Simulation summary

Compound  Space group  Theory  Energy difference between the n-type and p-type doping limits [eV]
CuGePS  R3m  derived from HSE06, and from the study of doping limits (r²SCAN+rVV10, against HSE06's band edges)  1.60
Ba2CdSe3  Pnma  derived from HSE06, and from the study of doping limits (r²SCAN+rVV10, against HSE06's band edges)  2.60